[HSE06 ΔSCF on r2SCAN+rVV10 geometries] hydroxylated wurtzite ZnO(0001) with a bridging OH density of 5.6 × 10¹⁴ cm⁻², surface Zn atom (bonded to 4 O, and to F of the adsorbate; 1.1 Å below the adsorbate-free surface's top heavy atom) beside intact adsorbed ClF3, adsorbed at an areal density of 0.92/nm² (remark: its lab check passed, but had no case like this; the slab has an unscreened polarization field; partly dissociated, with a bond stretched by over 18%; the slab's own field lowers the top's lines by roughly 0.2 eV against the substrate's; at best metastable, as a reacted form is lower; a bond of the surface opens): ΔBE(Zn 2p3/2) vs. the substrate peak = 0.31 eV